DFT results

- rutile GeO2 (P42/mnm) containing 1.5×10²¹ cm⁻³ substitutional Cl on O sites (2.08% site fraction), periodic neutral impurities, r2SCAN lattice of the undoped host, spin-orbit coupling neglected: TASK on r²SCAN geometries (remark: not checked against measurements) band velocity renormalization v/v_undoped at the Fermi surface (corrected for Brillouin-zone folding) 0.99, unfolded spectral weight at the Fermi level 91 %, Cl character of the band at the Fermi surface 2.2 %, site-projected band weight at the Fermi surface (replaced atom, before doping) 0.9 %
- Si3Ge (P-4m2) with Bi on 3.12% of the Ge sites (3.8×10²⁰ cm⁻³), ordered alloy, periodic array of neutral dopants, at the undoped r2SCAN lattice, no spin-orbit coupling: TASK on r²SCAN geometries (remark: not checked against measurements) band velocity renormalization v/v_undoped at the Fermi surface (corrected for Brillouin-zone folding) 1.04, unfolded spectral weight at the Fermi level 85 %, Bi character of the band at the Fermi surface 7.3 %, site-projected band weight at the Fermi surface (replaced atom, before doping) 1.3 %
- InSb (space group F-43m) doped with 4.5×10²⁰ cm⁻³ Al occupying 3.12% of the In sublattice, periodic doping, neutral charge state, lattice vectors held at pristine r2SCAN+rVV10 values, SOC off: TASK on r²SCAN geometries (remark: not checked against measurements) CB velocity ratio (doped/undoped, corrected for zone folding, at the EF expected for 1 e⁻ per dopant) 0.99, Bloch character of the unfolded conduction band at the filling level for one electron per dopant atom 99 %, aluminum admixture in the conduction band at the level reached if each dopant gave one electron 0.8 %, percentage contribution of the replaced atom to the undoped conduction band, at the level it would fill to if each dopant gave one electron 1.5 %
- ZnO (P63mc) at a doping level of 2.6×10²¹ cm⁻³ (6.25% substitution of Zn by P), dopants neutral and periodically arranged, cell fixed at undoped r2SCAN, Wyckoff site symmetry m, no SOC: LAK on r²SCAN geometries (remark: not checked against measurements) band velocity renormalization v/v_undoped at the Fermi surface (corrected for Brillouin-zone folding) 0.87, unfolded spectral weight at the Fermi level 71 %, P character of the band at the Fermi surface 4.1 %, site-projected band weight at the Fermi surface (replaced atom, before doping) 2.7 %
- MgZnO2 (Pmc2₁) with 3.12% Sn on the Mg site, 6.6×10²⁰ Sn atoms/cm³, non-SOC calculation, ordered alloy host at its undoped r2SCAN lattice constants, periodic neutral impurity array: r2SCAN (remark: not checked against measurements) CB velocity ratio (doped/undoped, corrected for zone folding, at the EF expected for 1 e⁻ per dopant) 0.91, Bloch character of the unfolded conduction band at the filling level for one electron per dopant atom 84 %, tin admixture in the conduction band at the level reached if each dopant gave one electron 3.3 %, percentage contribution of the replaced atom to the undoped conduction band, at the level it would fill to if each dopant gave one electron 0.3 %
- ZnO (space group P6_3mc) doped with 5.9×10²⁰ cm⁻³ of Ti replacing 1.39% of the Zn atoms, periodic neutral impurities, r2SCAN lattice of the undoped host, spin-orbit coupling neglected: LAK on r²SCAN geometries (remark: not checked against measurements) band velocity renormalization v/v_undoped at the Fermi surface (corrected for Brillouin-zone folding) 0.98, unfolded spectral weight at the Fermi level 96 %, Ti character of the band at the Fermi surface 1.9 %, site-projected band weight at the Fermi surface (replaced atom, before doping) 0.6 %
- AlSb (F-43m) with C on 1.56% of the Sb sites (2.7×10²⁰ cm⁻³), periodic array of neutral dopants, at the undoped r2SCAN+rVV10 lattice, no spin-orbit coupling: LAK on r²SCAN geometries (remark: not checked against measurements) band velocity renormalization v/v_undoped at the Fermi surface (corrected for Brillouin-zone folding) 0.98, unfolded spectral weight at the Fermi level 95 %, C character of the band at the Fermi surface 0.4 %, site-projected band weight at the Fermi surface (replaced atom, before doping) 1.3 %
- β-Ga2O3 (space group C2/m) doped with 1.6×10²¹ cm⁻³ As (4.17% substitution on the Ga sublattice), periodic neutral impurity centers of C1h symmetry, 6 O in the first coordination shell, pristine r2SCAN lattice vectors, non-SOC calculation: TASK on r²SCAN geometries (remark: not checked against measurements; another form is close in energy, and other methods may prefer it) CB velocity ratio (doped/undoped, corrected for zone folding, at the EF expected for 1 e⁻ per dopant) 0.95, Bloch character of the unfolded conduction band at the filling level for one electron per dopant atom 89 %, arsenic admixture in the conduction band at the level reached if each dopant gave one electron 1.8 %, percentage contribution of the replaced atom to the undoped conduction band, at the level it would fill to if each dopant gave one electron 2.1 %
- GaN (P63mc) with Hf on 2.78% of the Ga sites (1.2×10²¹ cm⁻³), periodic array of neutral dopants, at the undoped r2SCAN lattice, no spin-orbit coupling: r2SCAN (remark: not checked against measurements) band velocity renormalization v/v_undoped at the Fermi surface (corrected for Brillouin-zone folding) 0.99, unfolded spectral weight at the Fermi level 97 %, Hf character of the band at the Fermi surface 1.5 %, site-projected band weight at the Fermi surface (replaced atom, before doping) 1.0 %
- 2H-WSe2 (P63/mmc) with S on 6.25% of the Se sites (2.0×10²¹ cm⁻³), bulk layered crystal, periodic array of neutral dopants, at the undoped r2SCAN+rVV10 lattice, no spin-orbit coupling: TASK on r²SCAN+rVV10 geometries (remark: not checked against measurements) CB velocity ratio (doped/undoped, corrected for zone folding, at the EF expected for 1 e⁻ per dopant) 0.99, Bloch character of the unfolded conduction band at the filling level for one electron per dopant atom 89 %, sulfur admixture in the conduction band at the level reached if each dopant gave one electron 2.2 %, percentage contribution of the replaced atom to the undoped conduction band, at the level it would fill to if each dopant gave one electron 2.3 %
- cubic SrTiO3 (Pm-3m) with La on 12.5% of the Sr sites (2.1×10²¹ cm⁻³), periodic array of neutral dopants, at the undoped r2SCAN lattice, no spin-orbit coupling: HSE06 on r²SCAN geometries (remark: not checked against measurements; forms that distort the whole host were lower) band velocity renormalization v/v_undoped at the Fermi surface (corrected for Brillouin-zone folding) 1, unfolded spectral weight at the Fermi level 98 %, La character of the band at the Fermi surface 0.7 %, site-projected band weight at the Fermi surface (replaced atom, before doping) 0.2 %
- GaN (space group P6_3mc) doped with 6.1×10²⁰ cm⁻³ of Sn replacing 1.39% of the N atoms, periodic neutral impurities, r2SCAN lattice of the undoped host, spin-orbit coupling neglected: r2SCAN (remark: not checked against measurements) normalised unfolded VB group velocity vs. the undoped VB, at the one-hole-per-dopant Fermi level 0.97, retained unfolding weight (valence band, at the level for 1 hole per dopant) 72 %, Sn share of the valence band at the Fermi level for one hole per dopant 0.2 %, undoped-host share of the valence band on the replaced atom at the Fermi level for one hole per dopant 1.1 %
- InGaZnO4 (space group R3m) doped with 1.4×10²¹ cm⁻³ Mn on 11.1% of the In sites, crystalline, Ga and Zn in distinct layers, ordered neutral dopants, lattice constants fixed at pristine r2SCAN values, SOC neglected: r2SCAN (remark: not checked against measurements) CB velocity ratio (doped/undoped, corrected for zone folding, at the EF expected for 1 e⁻ per dopant) 0.96, Bloch character of the unfolded conduction band at the filling level for one electron per dopant atom 94 %, manganese admixture in the conduction band at the level reached if each dopant gave one electron 3.1 %, percentage contribution of the replaced atom to the undoped conduction band, at the level it would fill to if each dopant gave one electron 3.0 %
- ZnTe (space group F-43m) doped with 5.6×10²⁰ cm⁻³ P occupying 3.12% of the Te sublattice, periodic doping, neutral charge state, lattice vectors held at pristine r2SCAN+rVV10 values, SOC off: LAK on r²SCAN geometries (remark: not checked against measurements) band velocity renormalization v/v_undoped at the Fermi surface (corrected for Brillouin-zone folding) 0.98, unfolded spectral weight at the Fermi level 98 %, P character of the band at the Fermi surface 3.1 %, site-projected band weight at the Fermi surface (replaced atom, before doping) 2.6 %
- InSb (space group F-43m) doped with 9.0×10²⁰ cm⁻³ Sn occupying 6.25% of the In sublattice, periodic doping, neutral charge state, lattice vectors held at pristine r2SCAN+rVV10 values, SOC off: r2SCAN (remark: not checked against measurements; the mass is rough, as the band is strongly mixed) band velocity renormalization v/v_undoped at the Fermi surface (corrected for Brillouin-zone folding) 1
- InGaZnO4 (space group R3m) doped with 1.4×10²¹ cm⁻³ Sc on 11.1% of the In sites, crystalline, Ga and Zn in distinct layers, ordered neutral dopants, lattice constants fixed at pristine r2SCAN values, SOC neglected: LAK on r²SCAN geometries (remark: not checked against measurements) CB velocity ratio (doped/undoped, corrected for zone folding, at the EF expected for 1 e⁻ per dopant) 0.98, Bloch character of the unfolded conduction band at the filling level for one electron per dopant atom 97 %, scandium admixture in the conduction band at the level reached if each dopant gave one electron 0.9 %, percentage contribution of the replaced atom to the undoped conduction band, at the level it would fill to if each dopant gave one electron 2.9 %
- rutile GeO2 (P42/mnm) containing 1.5×10²¹ cm⁻³ substitutional Si on Ge sites (4.17% site fraction), periodic neutral impurities, r2SCAN lattice of the undoped host, spin-orbit coupling neglected: r2SCAN (remark: not checked against measurements) CB velocity ratio (doped/undoped, corrected for zone folding, at the EF expected for 1 e⁻ per dopant) 0.99, Bloch character of the unfolded conduction band at the filling level for one electron per dopant atom 99 %, silicon admixture in the conduction band at the level reached if each dopant gave one electron 0.7 %, percentage contribution of the replaced atom to the undoped conduction band, at the level it would fill to if each dopant gave one electron 2.3 %
- niobium-doped Ga2O3 in the α (R-3c) phase (Nb on 3.12% of Ga sites, 1.3×10²¹ Nb atoms per cm³), periodic neutral impurities, r2SCAN lattice of the undoped host, spin-orbit coupling neglected: LAK on r²SCAN geometries (remark: not checked against measurements) CB velocity ratio (doped/undoped, corrected for zone folding, at the EF expected for 1 e⁻ per dopant) 0.98, Bloch character of the unfolded conduction band at the filling level for one electron per dopant atom 95 %, niobium admixture in the conduction band at the level reached if each dopant gave one electron 1.6 %, percentage contribution of the replaced atom to the undoped conduction band, at the level it would fill to if each dopant gave one electron 1.7 %
- F-43m GaP with [Te_P] = 1.5×10²¹ cm⁻³ (6.25% of P sites), periodic neutral impurities, r2SCAN lattice of the undoped host, spin-orbit coupling neglected: HSE06 on r²SCAN geometries (remark: not checked against measurements) band velocity renormalization v/v_undoped at the Fermi surface (corrected for Brillouin-zone folding) 1.03, unfolded spectral weight at the Fermi level 94 %, Te character of the band at the Fermi surface 3.6 %, site-projected band weight at the Fermi surface (replaced atom, before doping) 2.4 %
- F-43m AlAs with [Cd_Al] = 1.4×10²¹ cm⁻³ (6.25% of Al sites), periodic neutral impurities, r2SCAN lattice of the undoped host, spin-orbit coupling neglected: TASK on r²SCAN geometries (remark: not checked against measurements; the mass is rough, as the band is strongly mixed) band velocity renormalization v/v_undoped at the Fermi surface (corrected for Brillouin-zone folding) 0.96
- Zn2SnO4 (P4122) with 12.5% of the Sn sites occupied by Ta (1.5×10²¹ cm⁻³), periodic neutral impurities, r2SCAN lattice of the undoped host, spin-orbit coupling neglected: HSE06 on r²SCAN geometries (remark: not checked against measurements) band velocity renormalization v/v_undoped at the Fermi surface (corrected for Brillouin-zone folding) 0.95, unfolded spectral weight at the Fermi level 90 %, Ta character of the band at the Fermi surface 4.1 %, site-projected band weight at the Fermi surface (replaced atom, before doping) 3.0 %
- ZnO (P63mc) at a doping level of 2.6×10²¹ cm⁻³ (6.25% substitution of Zn by Hf), neutral impurities periodically arranged on sites of 3m symmetry, undoped crystal's r2SCAN cell dimensions, no spin-orbit interaction: HSE06 on r²SCAN geometries (remark: not checked against measurements; another form is close in energy, and other methods may prefer it) band velocity renormalization v/v_undoped at the Fermi surface (corrected for Brillouin-zone folding) 0.97, unfolded spectral weight at the Fermi level 76 %, Hf character of the band at the Fermi surface 3.9 %, site-projected band weight at the Fermi surface (replaced atom, before doping) 2.6 %
- Si3Ge:Zn (P-4m2, [Zn] = 7.5×10²⁰ cm⁻³, 6.25% of Ge sites), non-SOC calculation, ordered alloy host at its undoped r2SCAN lattice constants, periodic neutral impurity array: LAK on r²SCAN geometries (remark: not checked against measurements; the band is ill-defined at some k-points; the mass is rough, as the band is strongly mixed) band velocity renormalization v/v_undoped at the Fermi surface (corrected for Brillouin-zone folding) 0.91
- Al_Cd-doped wurtzite CdS (P63mc, 1.39% of Cd sites, 2.8×10²⁰ cm⁻³), periodic doping, neutral charge state, lattice vectors held at pristine r2SCAN+rVV10 values, SOC off: r2SCAN (remark: not checked against measurements) band velocity renormalization v/v_undoped at the Fermi surface (corrected for Brillouin-zone folding) 1, unfolded spectral weight at the Fermi level 99 %, Al character of the band at the Fermi surface 0.5 %, site-projected band weight at the Fermi surface (replaced atom, before doping) 0.7 %
- MgZnO2 (Pmc2₁) with 3.12% Sb on the Mg site, 6.6×10²⁰ Sb atoms/cm³, non-SOC calculation, ordered alloy host at its undoped r2SCAN lattice constants, periodic neutral impurity array: TASK on r²SCAN geometries (remark: not checked against measurements; the mass is rough, as the band is strongly mixed) band velocity renormalization v/v_undoped at the Fermi surface (corrected for Brillouin-zone folding) 0.71
- rutile GeO2 (P42/mnm) with Ta at 2.08% of the Ge positions and a dopant density of 7.5 × 10²⁰ /cm³, periodic neutral impurities, r2SCAN lattice of the undoped host, spin-orbit coupling neglected: LAK on r²SCAN geometries (remark: not checked against measurements; dopant states pin the Fermi level, so the carrier count is an estimate) CB velocity ratio (doped/undoped, corrected for zone folding, at the EF expected for 1 e⁻ per dopant) 0.99, Bloch character of the unfolded conduction band at the filling level for one electron per dopant atom 97 %, tantalum admixture in the conduction band at the level reached if each dopant gave one electron 0.2 %, percentage contribution of the replaced atom to the undoped conduction band, at the level it would fill to if each dopant gave one electron 1.2 %
- anatase TiO2 (I41/amd) doped with Zr on 3.12% of the Ti sites (9.1×10²⁰ cm⁻³), periodic neutral impurities, r2SCAN lattice of the undoped host, spin-orbit coupling neglected: LAK on r²SCAN geometries (remark: not checked against measurements) CB velocity ratio (doped/undoped, corrected for zone folding, at the EF expected for 1 e⁻ per dopant) 1, Bloch character of the unfolded conduction band at the filling level for one electron per dopant atom 96 %, zirconium admixture in the conduction band at the level reached if each dopant gave one electron 0.5 %, percentage contribution of the replaced atom to the undoped conduction band, at the level it would fill to if each dopant gave one electron 3.0 %
- F-43m InP with [B_In] = 1.2×10²¹ cm⁻³ (6.25% of In sites), periodic doping, neutral charge state, lattice vectors held at pristine r2SCAN+rVV10 values, SOC off: r2SCAN (remark: not checked against measurements) CB velocity ratio (doped/undoped, corrected for zone folding, at the EF expected for 1 e⁻ per dopant) 0.91, Bloch character of the unfolded conduction band at the filling level for one electron per dopant atom 68 %, boron admixture in the conduction band at the level reached if each dopant gave one electron 5.5 %, percentage contribution of the replaced atom to the undoped conduction band, at the level it would fill to if each dopant gave one electron 3.7 %
- InGaZnO4 (space group R3m) doped with 3.1×10²¹ cm⁻³ Sb on 25% of the Ga sites, crystal with separate Ga and Zn layers, neutral dopants in a periodic supercell, undoped r2SCAN lattice parameters, Cs site symmetry, without SOC: TASK on r²SCAN geometries (remark: not checked against measurements) CB velocity ratio (doped/undoped, corrected for zone folding, at the EF expected for 1 e⁻ per dopant) 0.93, Bloch character of the unfolded conduction band at the filling level for one electron per dopant atom 55 %, antimony admixture in the conduction band at the level reached if each dopant gave one electron 8.0 %, percentage contribution of the replaced atom to the undoped conduction band, at the level it would fill to if each dopant gave one electron 4.8 %
- InSb (space group F-43m) doped with 2.3×10²⁰ cm⁻³ Sn occupying 1.56% of the In sublattice, periodic doping, neutral charge state, lattice vectors held at pristine r2SCAN+rVV10 values, SOC off: TASK on r²SCAN geometries (remark: not checked against measurements) band velocity renormalization v/v_undoped at the Fermi surface (corrected for Brillouin-zone folding) 1, unfolded spectral weight at the Fermi level 97 %, Sn character of the band at the Fermi surface 3.4 %, site-projected band weight at the Fermi surface (replaced atom, before doping) 0.7 %
- InGaZnO4 (space group R3m) doped with 3.1×10²¹ cm⁻³ B on 25% of the Zn sites, crystal with separate Ga and Zn layers, neutral dopants in a periodic supercell, undoped r2SCAN lattice parameters, Cs site symmetry, without SOC: r2SCAN (remark: not checked against measurements; the host is distorted throughout the cell; another form is close in energy, and other methods may prefer it) band velocity renormalization v/v_undoped at the Fermi surface (corrected for Brillouin-zone folding) 0.96, unfolded spectral weight at the Fermi level 86 %, B character of the band at the Fermi surface 0.6 %, site-projected band weight at the Fermi surface (replaced atom, before doping) 1.9 %
- ZnTe (F-43m) with Ga on 1.56% of the Zn sites (2.8×10²⁰ cm⁻³), periodic array of neutral dopants, at the undoped r2SCAN+rVV10 lattice, no spin-orbit coupling: LAK on r²SCAN geometries (remark: not checked against measurements) CB velocity ratio (doped/undoped, corrected for zone folding, at the EF expected for 1 e⁻ per dopant) 0.98, Bloch character of the unfolded conduction band at the filling level for one electron per dopant atom 91 %, gallium admixture in the conduction band at the level reached if each dopant gave one electron 0.4 %, percentage contribution of the replaced atom to the undoped conduction band, at the level it would fill to if each dopant gave one electron 0.8 %